With r2SCAN+rVV10, we obtain for HF-adsorbed hydroxylated hexagonal La2O3(0001) (6.7 HF nm⁻², rearranged OH termination) (1.20 nm² cell) (remark: a rebuilt layer, which a real surface needn't reach) an E_vac(modified) − E_vac(unmodified), each relative to the potential deep in the slab of 1.04 eV. With r2SCAN+rVV10, we obtain for a free-standing HfO2 slab (parent phase: polar orthorhombic Pca21, orientation: (101), cation layers: 8) (polar axis c, with 2 H2O taken up on each face and 1 × (H⁺ taken off on the positive face and H⁺ added on the negative face) per 36 Å² cell) (remark: not checked against measurements) a ⟨M–O⟩ bond length of 3-coordinated O at the negative polar (P⁻) termination of 2.11 Å, an average Bader charge of O bonded to 3 cations at the negative polar face of -1.31 e, a mean metal–OH distance for OH bonded to 1 metal atom at the negative polar face of 2.07 Å, an average Bader charge q_B of OH attached to 1 cation on the negatively polarised face of -0.70 e, a mean length of the bonds from OH to its 2 coordinating metal ions at the negative polar termination of 2.19 Å and a ⟨q_Bader⟩ for OH coordinated by 2 cations on the negative polar face of -0.70 e. With r2SCAN+rVV10, we obtain for a C atom (bonded to 3 H and Si; C-Si 1.86 Å; one of 2 alike) of intact adsorbed SiMe3(NEt2) on O-precovered Ru(0001) (0.25 ML, hcp sites, 2×2) (coverage 0.99 per nm²) a d_C-H of 1.09 Å and a height relative to the topmost heavy atom of the surface before adsorption of 3.1 Å. With B3LYP-D4/C-PCM with no outer waters, we obtain for the water-solvated [Sb(C4H4O6)(OH)(H2O)] complex (seesaw, singlet, ligand bound by 1 alcohol O and 1 carboxyl O, protonated at alcohol O and carboxyl O; ligand, in any protonation state: L-tartrate) a max. harmonic vib. freq. of 3815 cm⁻¹. Calculations on cluster of 5 Ti atoms on Cu(100) (lowest form found, unreacted with the surface) with DFT (PBEsol) (remark: the same calculation in r2SCAN+rVV10 missed its lab check) yield an average adatom–adatom binding energy per atom of the cluster, isolated-adatom reference (positive = attractive) of 0.81 eV, an adatom detachment energy (one atom, final state an isolated adatom) of 0.87 eV, an energy per atom relative to the bulk metal of 0.88 eV, an energy released per atom on forming the adsorbed cluster from free gas-phase atoms (positive if exothermic) of 4.95 eV and a fragmentation energy into adsorbed clusters of 3 and 2 atoms of 1.11 eV. Calculations on dissociative ionization of gaseous Fe(CO)(NO) by electron impact to give Fe(NO) + CO⁺ + 2 e⁻ with ωB97M-V//ωB97X-D3(BJ) (remark: not checked against measurements; spin-contaminated; a ground state's spin is unsure) yield a thermochemical threshold E_th(0 K) of 15.61 eV. With DD-r2SCAN, we obtain for the (Na_{i} + Pt_{Si}) complex in silicon (net spin 0 μB at charge +1 and 1 μB at charge 0) (remark: the spin is unsure; such values missed their lab check) an emission bandwidth at 0 K for electron capture by a center of charge +1 of 0.11 eV. Calculations on initially bare cubic TaN(100) with 2.6 N per nm² removed and 3 F put in place of each (0.77 nm² cell) with r2SCAN+rVV10 (remark: r2SCAN+rVV10's magnetism here may be an artefact; the starting surface has a lower form) yield an avg. Bader partial charge, added F on 2 Ta of -0.73 e and a r(F-Ta), average bond length for added F atoms bonded to 2 Ta of 2.143 Å. Calculations on C on Al's site next to C on Al's site in α-Al2O3 (R-3c) (charge +2, Ci symmetry) with PBEsol at r2SCAN's lattice yield an average C–O distance over 2 neighbors for the second of the defect's two C atoms of 1.293 Å and an average distance between one of the two defect C atoms and 2 neighboring O atoms of 1.293 Å. With B3LYP-D4/C-PCM, we obtain for the wet-etch step in which OH⁻(aq) breaks the Si-Si bond of Si(GeH3)2(OH)-SiH3 (cluster model of SiGe) (3 further explicit waters, etchant at 1 mol/L, associative path) (remark: this method missed its lab check) a free energy difference at 25 °C between the two points that fix the ωB97M-V barrier (upper minus lower) of 68.6 kJ/mol. Calculations on a free-standing ZrO2 slab (parent phase: polar orthorhombic Pca21, orientation: (111), cation layers: 5) (polar axis c, 1×2 cell, with 3 × (F⁻ added on the positive face and O replaced by F on the negative face) per 92 Å² cell) with LDA on r2SCAN+rVV10 geometries (remark: not checked against measurements) yield a relative energy of the parent bulk polymorph, referenced to bulk monoclinic P21/c of 40.1 meV per cation and a vacuum-level shift on going from the negatively to the positively polarised face of 0.33 eV. Calculations on a stack of HfO2/SiO2 on Si(001) (interface 4, the lower (001) face of Si against SiO2) with r2SCAN meta-GGA (remark: one small model of the interface; the same calculation in HSE06 missed its lab check) yield a hole barrier from Si into amorphous SiO2 (VBM of Si minus VBM of amorphous SiO2) of 3.18 eV and a conduction-band discontinuity ΔE_c, amorphous SiO2 minus Si of 2.42 eV.